compound & case & theory & remark & apparent activation energy relative to the gas-phase reactant [eV] \\
\hline
surface reaction HCHO_ads → HCO_ads + H_ads on Ru(0001) with 11.8 × 10¹⁴ cm⁻² of preadsorbed F & surface cell area 1.02 nm² & r2SCAN+rVV10//rev-vdW-DF2 & the same calculation in rev-vdW-DF2 missed its lab check on clean surfaces' barriers; the barrier may be far too high, as the path may not begin at the reactant's lowest pose; any barrier to entering the layer is left out & -0.09 \\